trigonal ordered Cd₀.₅Hg₀.₅BeS₂(112̄0) slab [P3m1, No. 156], 5.6 Å slab; DFT (PBEsol); mean distance to the nearest neighbour 2.198 Å; distance between the film's outermost nuclei 4.499 Å; shortest distance between two atoms 2.011 Å
orthorhombic Ta₃CN₂(010) slab [Amm2, No. 38], 13.8 Å slab; DFT (PBE); mean distance to the nearest neighbour 2.071 Å; distance between the film's outermost nuclei 12.89 Å; shortest distance between two atoms 1.982 Å
B20 CoGe(001) slab, 9.3 Å slab; r2SCAN meta-GGA; mean distance to the nearest neighbour 2.339 Å; distance between the film's outermost nuclei 7.742 Å; shortest distance between two atoms 2.299 Å
orthorhombic CoNiSi₂(010) slab [Pmn2₁, No. 31], 5.2 Å slab; r2SCAN meta-GGA; mean distance to the nearest neighbour 2.252 Å; distance between the film's outermost nuclei 4.237 Å; shortest distance between two atoms 2.241 Å
rhombohedral ordered PbS₀.₅Se₀.₅(112̄0) slab [R3̄m, No. 166], 4.3 Å slab; r2SCAN meta-GGA; mean distance to the nearest neighbour 2.742 Å; distance between the film's outermost nuclei 2.041 Å; shortest distance between two atoms 2.710 Å
monoclinic AgSe(010) slab [C2/c, No. 15], 4.1 Å slab; DFT-LDA; mean distance to the nearest neighbour 2.554 Å; distance between the film's outermost nuclei 2.005 Å; shortest distance between two atoms 2.554 Å
orthorhombic Ta₃MoCo₂(110) slab [Fmm2, No. 42], 8.5 Å slab; DFT (PBEsol); mean distance to the nearest neighbour 2.481 Å; distance between the film's outermost nuclei 7.196 Å; shortest distance between two atoms 2.392 Å
W2MoGe2Si4 [Fmm2], (100) surface, 6.9 Å film; r2SCAN meta-GGA; mean distance to the nearest neighbour 2.536 Å; distance between the film's outermost nuclei 5.014 Å; shortest distance between two atoms 2.486 Å
TlI [Cmcm], sheet, 2 layers; rev-vdW-DF2; mean distance to the nearest neighbour 3.318 Å; height between the outermost atoms 10.11 Å; mean spacing of the layers 6.505 Å
orthorhombic HfMoP₂(010) slab [Imm2, No. 44], 5.1 Å slab; DFT (PBE); mean distance to the nearest neighbour 2.449 Å; distance between the film's outermost nuclei 3.473 Å; shortest distance between two atoms 2.398 Å
LuB₂, film, in (112̄0) orientation,, ≈10 Å thick, Lu → Y substitution at the outermost Lu sites; DFT (PBEsol); mean distance to the nearest neighbour 2.025 Å; height between the outermost atoms 8.508 Å; distance from a replaced site to the nearest atom of the rest of the film 2.718 Å
rhombohedral ThPb(112̄0) slab [R3̄m, No. 166], 3.5 Å slab; r2SCAN meta-GGA; mean distance to the nearest neighbour 3.264 Å; distance between the film's outermost nuclei 1.516 Å; shortest distance between two atoms 3.263 Å
cubic Ni₂ZnCu(110) slab [Fm3̄m, No. 225], 6.0 Å slab; DFT (PBEsol); mean distance to the nearest neighbour 2.404 Å; distance between the film's outermost nuclei 4.113 Å; shortest distance between two atoms 2.370 Å
BiAs, (100) film, about 11 Å thick, with Sb for the outermost As; DFT (PBEsol); mean distance to the nearest neighbour 2.771 Å; height between the outermost atoms 9.028 Å; distance from a replaced site to the nearest atom of the rest of the film 2.739 Å
fcc Co(110) slab, 3.7 Å slab; DFT (PBEsol); mean distance to the nearest neighbour 2.302 Å; distance between the film's outermost nuclei 2.253 Å; shortest distance between two atoms 2.253 Å
trigonal WMo₂(101̄0) slab [P3̄m1, No. 164], 11.5 Å slab; DFT-LDA; mean distance to the nearest neighbour 2.594 Å; distance between the film's outermost nuclei 9.853 Å; shortest distance between two atoms 2.502 Å